Calculations on In3GaScN5 (R3m) (on the lattice of In3GaAlN5) with BLYP yield a calculated smallest valence-to-conduction band gap at the same k-point of 0.621 eV.
With GGA-PBE, we obtain for Mg$_{2}$AsI (P3m1, no. 156) (-0.75% biaxial strain in the (10-10) plane) a calculated smallest valence-to-conduction band gap at the same k-point of 1.534 eV.
With r²SCAN, we obtain for Ge$_{2}$HfZrO$_{6}$ (P4mm, no. 99) a calculated smallest valence-to-conduction band gap at the same k-point of 2.182 eV.
With GW (G0W0 from PBE), we obtain for AlB$_{2}$N$_{3}$ (Cm, no. 8) a calculated smallest valence-to-conduction band gap at the same k-point of 4.980 eV.
With r²SCAN+D3(BJ), we obtain for a sheet of BiScTe3 a calculated smallest valence-to-conduction band gap at the same k-point of 1.597 eV.
Calculations on InAl3P2As2 (Pm) (+1.6% biaxial strain in the (001) plane) with HSE yield a calculated smallest valence-to-conduction band gap at the same k-point of 1.859 eV.
With HSE06@PBE, we obtain for Al$_{2}$GaP$_{2}$As (Imm2, no. 44) a calculated smallest valence-to-conduction band gap at the same k-point of 2.250 eV.
With GLLB-SC, we obtain for Ba$_{2}$ZrTiO$_{6}$ (barium zirconium titanium oxide) (Amm2, no. 38) a calculated smallest valence-to-conduction band gap at the same k-point of 5.404 eV.
With HSE06@PBE, we obtain for Cd$_{2}$ZnTe$_{3}$ (cadmium zinc telluride) (I$\bar{4}$m2, no. 119) (-1% uniaxial strain along [001]) a calculated smallest valence-to-conduction band gap at the same k-point of 1.632 eV.
Calculations on NbTaY$_{3}$La$_{3}$S$_{14}$ (P1, no. 1) with HSE06@PBE yield a calculated smallest valence-to-conduction band gap at the same k-point of 2.153 eV.
With PBE0@PBE, we obtain for Ga4Al4P7As (P3m1) (-0.5% uniaxial strain along [0001]) a calculated smallest valence-to-conduction band gap at the same k-point of 2.711 eV.
Calculations on BaSrHf2O6 (P4/mmm) (+3% biaxial strain in the (110) plane) with GGA-PBEsol yield a calculated smallest valence-to-conduction band gap at the same k-point of 3.442 eV.
Calculations on manganese silicon nitride (MnSiN$_{2}$) (Pna2$_{1}$, no. 33) with DFT-LDA yield a calculated smallest valence-to-conduction band gap at the same k-point of 1.255 eV.
With PBE0@PBE, we obtain for 3R-indium monoselenide (+2% uniaxial strain along [0001]) a calculated smallest valence-to-conduction band gap at the same k-point of 1.339 eV. Measurements on unstrained InSe (rhombohedral, R3m) find a smallest direct gap of 1.35 eV.
With HSE06@PBE, we obtain for Si$_{2}$GeO$_{6}$ (C2, no. 5) a calculated smallest valence-to-conduction band gap at the same k-point of 6.962 eV.
With mBJ, we obtain for corundum-type indium oxide (R$\bar{3}$c, no. 167) (+3% uniaxial strain along [0001]) a calculated smallest valence-to-conduction band gap at the same k-point of 3.088 eV. In the lab, In2O3 (Ia-3) shows an optical gap of 3.75 eV (undoped).
Calculations on ordered Sc$_{0.5}$In$_{0.5}$N (R$\bar{3}$m, no. 166) (+2% biaxial strain in the (10-10) plane, other dimensions held) with LAK yield a calculated smallest valence-to-conduction band gap at the same k-point of 2.693 eV.
Calculations on Pb2SeSO6 (Pm) (+1% biaxial strain in the (010) plane) with HSE06@PBE yield a calculated smallest valence-to-conduction band gap at the same k-point of 4.122 eV.
With GLLB-SC, we obtain for NaLiTaNbO6 (R3) (-2.4% biaxial strain in the (0001) plane) a calculated smallest valence-to-conduction band gap at the same k-point of 5.780 eV.
Calculations on zirconium germanate (ZrGeO$_{4}$) (P2$_{1}$/m, no. 11) (at 6 GPa) with GLLB-SC yield a calculated smallest valence-to-conduction band gap at the same k-point of 6.332 eV.
Calculations on In$_{5}$S$_{5}$Cl (P2$_{1}$/m, no. 11) (+0.75% biaxial strain in the (001) plane) with HSE06@PBE yield a calculated smallest valence-to-conduction band gap at the same k-point of 2.033 eV.
With DFT-LDA, we obtain for wurtzite gallium arsenide a calculated smallest valence-to-conduction band gap at the same k-point of 0.158 eV. In experiments on GaAs (cubic, F-43m), the band gap is 1.42 eV (direct).
Calculations on a sheet of PbBi2Te4 with r²SCAN yield a calculated smallest valence-to-conduction band gap at the same k-point of 1.521 eV.
With HSE06@PBE, we obtain for As$_{3}$SbSeTe$_{5}$ (Cm, no. 8) a calculated smallest valence-to-conduction band gap at the same k-point of 0.570 eV.